Computed values

## trigonal ordered WZr0.5Ti0.5N2 in P3m1
PET-OMAD-S (machine-learned potential) results
lowest zone-center optical phonon frequency (negative if imaginary): 83.01 cm^-1

## cubic MnCo3Se4 in P-43m
revTPSS results
remark: doubtful: the run may have ended in a false, metastable or unconverged electronic or spin state
magnetization M: 1.2 μB per atom

## monoclinic MgCdSnSe2S in Cm
PET-OMat-S (machine-learned potential) results
arithmetic mean of the Voigt and Reuss shear moduli: 25.65 GPa
VRH Young's modulus: 66.88 GPa
highest Γ-point phonon frequency of the simulation cell: 249.2 cm^-1
mixing energy relative to MgCdSnS3 and MgCdSnSe3 in the P3m1 structure: 4.731 meV/atom
Poisson's ratio (Hill): 0.304
aggregate compressional wave velocity V_P: 4.144 km/s

## monoclinic ZrPt2S5Se in Cm
r2SCAN+rVV10 results
Pt-site bond length averaged over the 6 nearest neighbours: 2.417 Å

## monoclinic InAlSe3 in Cc
HSE06 hybrid DFT results
volume: 28 Å3/atom

## Rh2ZnIn in P4/mmm, -2% biaxial strain in the (110) plane
r2SCAN meta-GGA results
density of states within about 0.2 eV of the Fermi energy: 0.301 states/eV per atom
mean carrier speed at the Fermi energy: 6.531 10⁵ m/s
elastic strain energy: 13.44 meV/atom
avg. in-plane stress (+ = tension): -7.610 GPa

## MgBeZn2Se4 in P3m1
DFT (PBEsol) results
static ε_r: 9

## rhombohedral Cs3PS3 in R3m
DFT (PBEsol) results
remark: without LO-TO splitting
highest-frequency Γ mode without LO–TO splitting: 440 cm^-1

## CaPdO3 in Cmcm
DD-r2SCANH results
computed direct band gap: 2.097 eV

## cubic BeHg3S4 in P-43m
mTASK results
hole effective mass (harmonic mean over directions): 0.860 mₑ

## trigonal La2YCd3 in P-3m1
SCAN results
remark: doubtful: it includes the strain energy of another functional's geometry
formation energy: -0.4 eV atom⁻¹

## tetragonal TaIrRhZn in I-4m2
DFT-LDA results
lowest zone-center optical phonon frequency (negative if imaginary): 137.3 cm^-1

## tetragonal CaCuRuSi2 in I-4m2
r2SCAN-L results
formation energy: -0.5 eV atom⁻¹

## orthorhombic caesium peroxide (CsO) in Cmce
r2SCAN meta-GGA results
computed direct band gap: 2.281 eV

## orthorhombic ordered In0.25Ga0.25Al0.5N in Amm2, -1.5% biaxial strain in the (001) plane, other dimensions held
MACE-MPA-0 (machine-learned potential) results
elastic strain energy: 6.498 meV/atom
avg. in-plane stress (+ = tension): -5.849 GPa

## orthorhombic Y2RuSi in Amm2
HSE06 hybrid DFT results
lowest zone-center optical phonon frequency (negative if imaginary): 102.3 cm^-1

## orthorhombic ordered Cs0.5Li0.5CuBr2 in I222
mBEEF results
formation energy: -1.2 eV atom⁻¹

## monoclinic Ba2YZrO6 in C2/m
r2SCAN meta-GGA results
lattice parameter a: 10.52 Å
cell length b: 6.069 Å
cell length c: 6.109 Å
mass density: 5.753 g/cm3
nearest-neighbor distance averaged over all atoms: 2.238 Å
conventional-cell β: 125.4 °

## monoclinic Sr2AgIn3 in Cm
DFT-LDA results
density of states within about 0.2 eV of the Fermi energy: 0.519 states/eV per atom

## rhombohedral Cu3Mn in R-3m
DFT (PBEsol) results
remark: not the ground state
formation energy: 0.2 eV atom⁻¹

## tetragonal PbGaAlSe4 in P4/nbm
r2SCAN meta-GGA results
formation energy: -0.8 eV atom⁻¹

## rhombohedral ZrTiBSe in R3m
HSE06 hybrid DFT results
computed bandgap energy: 0.0 eV

## tetragonal Pt3Ni2In in P4/mmm
HSE06 hybrid DFT results
magnetization M: 0.5 μB per atom

## ceria (ceric oxide), +1.6% uniaxial strain along [110]
DFT (PBEsol) results
lowest zone-center optical phonon frequency (negative if imaginary): 268.9 cm^-1